near-interface C_O in an a-HfO2/a-InGaZnO4 stack, depth in a-InGaZnO4 = 0.9 Å, relative to interface 1
functional: TASK
remark: one site in one model; shallow levels aren't counted; includes a wider rearrangement of the stack; its depth differs with its charge
energetically favored charge state with the Fermi level at the top of the valence band of amorphous InGaZnO4: 6 e
thermodynamically stable charge state for E_F at the a-InGaZnO4 CBM: 4 e

oxygen interstitial close to the amorphous SiO2/amorphous InGaZnO4 interface, 4.7 Å into the amorphous InGaZnO4 layer from interface #1, charge-+2 geometry bonded to 1 Ga + 1 In + 1 O, charge--2 geometry bonded to 2 Ga + 2 In
functional: HISS
remark: one site in one model; shallow levels aren't counted; includes a wider rearrangement of the stack; the defect moves or rebonds away from this site; its depth differs with its charge
energetically favored charge state with the Fermi level at the top of the valence band of amorphous InGaZnO4: 2 e
thermodynamically stable charge state for E_F at the a-InGaZnO4 CBM: -2 e

oxygen interstitial close to the amorphous Al2O3/amorphous InGaZnO4 interface, distance to interface 1 = 4.4 Å, in a-InGaZnO4, CN(O) = 2 at q = +2, CN(Ga) = 2 and CN(Zn) = 1 at q = -2
functional: HISS
remark: one site in one model; shallow levels aren't counted; includes a wider rearrangement of the stack; the defect moves or rebonds away from this site; its depth differs with its charge
energetically favored charge state with the Fermi level at the top of the valence band of amorphous InGaZnO4: 2 e
thermodynamically stable charge state for E_F at the a-InGaZnO4 CBM: -2 e